First-principles data

When YScO₃ (space group C2/m, no. 12) is calculated with PBEsol, the mean distance from the Y site to its 4 nearest neighbours is 2.195 Å.